{"formula": "F_O defect in melt-quenched amorphous InGaZnO4 (quench rate: 270 K/ps)", "case": "charge -1, as a fluoride ion, with two electrons trapped near it, with F bonded to Ga at 1.87 Å, In at 2.40 Å, In at 2.55 Å", "xc": "r2SCAN meta-GGA", "remark": "a learned potential made the glass; in a larger cell the conduction band may take its electrons", "highest harmonic frequency from a partial Hessian of the defect atoms only [cm⁻¹]": 460, "QTAIM charge of that F atom [e]": -0.79}